Formula & Space group & Functional & Electronic permittivity by r2SCAN \\
\hline
CuHg$_2$BS$_4$ & I-4, no. 82 & r²SCAN & 10.07 \\
Cs2Rb3Sr2Ta2O8F3 & C2 & r²SCAN & 2.39 \\